Crystal  Case  Functional  Remark  Result
amorphous Si<sub>2</sub>N<sub>2</sub>O with 1.7 NH<sub>2</sub>, 3.4 OH and 3.4 NH per nm², after adsorbing 5.1 HF per nm²  cell area 1.18 nm²  r²SCAN+rVV10  a rebuilt layer, which a real surface needn't reach; one patch of a glass that a learned potential made; the starting surface has a lower form  avg. Bader partial charge prior to modification, surface Si binding 1 added F 3.29 e; average Bader charge on surface Si atoms with 1 added F, after surface modification 3.34 e; mean length of the intact back bonds to N, O before the modification (surface Si bonded to 1 F of the added atoms) 1.652 Å; mean length of the intact back bonds to N, O after the modification (surface Si bonded to 1 F of the added atoms) 1.643 Å
initially bare Ru(10-10), after adsorbing 6.5 Cl per nm²  0.92 nm² cell  r²SCAN+rVV10  r2SCAN+rVV10's magnetism here may be an artefact  avg. Bader partial charge prior to modification, surface Ru binding 1 added Cl -0.04 e; average Bader charge on surface Ru atoms with 1 added Cl, after surface modification 0.14 e; mean Ru–Ru back-bond length before modification, for back bonds that stay intact, surface Ru bonded to 1 of the added Cl 2.635 angstrom; mean interatomic distance along intact Ru–Ru back bonds in the modified surface, for surface Ru binding 1 added Cl 2.642 angstrom